First-principles data

1. rhombohedral cesium tungsten oxide (Cs2WO4) in R3m, no. 160: r2SCAN meta-GGA computed electronic band gap 4.8 eV